Computed values

- wurtzite GaN (space group P6₃mc, #186), Cu substitutional on Ga, charge -1, spin 1/2, about Cs symmetry, nucleus: N with 3 Ga at 1.90 to 1.91 Å and 1 Cu at 2.05 Å, 2.05 Å from the atom with the most spin: HSE ¹⁴N isotropic hyperfine coupling constant 2.51 MHz, ¹⁴N anisotropic hyperfine constant b (A∥ = a + 2b) 1.60 MHz, CQ(¹⁴N) -1.15 MHz, η 0.36, N↑ − N↓ in the atom's Voronoi cell 0.025 electrons, integrated s spin density inside the atomic PAW sphere 0.001 electrons
- sinoite (Si₂N₂O), O antisite on the N site, charge 0, spin 1/2, about C1 symmetry, nucleus: N with 3 Si at 1.73 to 1.74 Å, 2.67 Å from the atom with the most spin: PBEsol on HSE06 geometries (remark: this charge is never the stable one) ¹⁴N isotropic hyperfine coupling constant 8.08 MHz, ¹⁴N anisotropic hyperfine constant b (A∥ = a + 2b) 2.50 MHz, CQ(¹⁴N) -1.81 MHz, N↑ − N↓ in the atom's Voronoi cell 0.059 electrons
- wurtzite AlN, N self-interstitial, charge +1, spin 1, about Cs symmetry, nucleus: N with 4 Al at 1.84 to 1.91 Å, 2.78 Å from the atom with the most spin, mean of 6 alike: DD-PBE0 on HSE06 geometries ¹⁴N isotropic hyperfine coupling constant 2.71 MHz, ¹⁴N anisotropic hyperfine constant b (A∥ = a + 2b) 0.88 MHz, CQ(¹⁴N) -0.41 MHz, N↑ − N↓ in the atom's Voronoi cell 0.029 electrons
- beta-Si₃N₄, P substitutional on Si, charge -2, spin 1/2, about C1 symmetry, nucleus: N with 3 Si at 1.72 to 1.75 Å, 3.04 Å from the atom with the most spin: r2SCAN on HSE06 geometries (remark: this charge is never the stable one; in a test radical the isotropic part was over 25% off the all-electron value) ¹⁴N isotropic hyperfine coupling constant 5.38 MHz, ¹⁴N anisotropic hyperfine constant b (A∥ = a + 2b) 1.85 MHz
- hexagonal BN, N vacancy, at the measured lattice, charge 0, spin 1/2, about Cs symmetry, nucleus: N with 3 B at 1.44 to 1.46 Å, 1.44 Å from the atom with the most spin, mean of 2 alike: DD-PBE0 on HSE06 geometries ¹⁴N isotropic hyperfine coupling constant 5.37 MHz, ¹⁴N anisotropic hyperfine constant b (A∥ = a + 2b) 0.85 MHz, CQ(¹⁴N) 0.59 MHz, N↑ − N↓ in the atom's Voronoi cell 0.010 electrons